Calculated properties

PBE predicts that TaWMo₂P₄ [Pmm2] has a lowest ω_opt(Γ) (< 0 if imaginary) of 75.18 1/cm.